DFT results

When monoclinic ordered Mg0.5Cd0.5F2 in P2/c (share: 44) is calculated with PBE0 with 44% exact exchange, the PBE0 gap (44% EXX) is 9.53 eV.